Simulation summary

formula	case	method	remark	indium-115 quadrupolar coupling C_Q [MHz]
InGaZnO₄ in the amorphous state	In atom (bonded to 6 O at 2.06 to 2.33 Å), defect-free, quenched sample 8	HSE06 on r2SCAN geometries	such values missed their lab check, which had only other elements; a learned potential made the glass	-255